Computed values

FeIrZr (space group Imma), (001) facet; r2SCAN meta-GGA; work function Φ 3.74 eV
AlCdSbTe (space group Pmn21), (010) facet, against: Si; band alignment (HSE06, as a correction to r²SCAN+rVV10); HSE06 conduction band offset at the most stable surface relative to Si 0.99 eV; HSE06 hole injection barrier from silicon at the most stable surface -0.28 eV; minimum band offset relative to silicon (HSE06) -0.28 eV
TiNb5C4 (space group C2/m), (100) surface; the study of adsorption in HSE06 (starting from r²SCAN's structures); DFT-HSE06 adsorption energy of atomic hydrogen -1.205 eV
CaF7HfTl (space group Cmcm); r2SCAN meta-GGA; calculated direct band gap 5.99 eV
InSbSi2Te6 (space group P312), (10-13) facet; r²SCAN+rVV10; specific surface energy 0.25 J m⁻²
GaMnNi3 (space group C2/c), (001) facet; r2SCAN meta-GGA; specific surface energy 1.74 J m⁻²
InNi2Y2 (space group P4/mbm); r2SCAN meta-GGA; bulk modulus B 87 GPa
copper(I) tetracyanoborate (CuBC4N4) (space group P-43m); r2SCAN meta-GGA; self-trapped hole (STH) level above E_v 0.72 eV; STH binding energy 0.28 eV
Ir6O36SbSc17 (space group P1); r²SCANh; calculated bandgap energy 3.16 eV
COTi4 (space group Imma); r2SCAN meta-GGA (remark: the magnetic order is undecided); magnetization M 0.13 μB per atom
B2O6RbTa (space group Pmn21); G0W0 with the Bethe-Salpeter equation (from r²SCAN); G0W0-BSE energy of the first direct exciton 5.50 eV
AuNb2Ta (space group Cmmm), (001) facet; r2SCAN meta-GGA; work function Φ 4.04 eV